Simulation summary

1. K2AgIrCl6 [P-3m1], +1% uniaxial strain along [1-100], other dimensions held: MACE-MPA-0 (machine-learned potential) E_strained − E_unstrained 0.199 meV per atom, uniaxial stress (tension positive) 0.214 GPa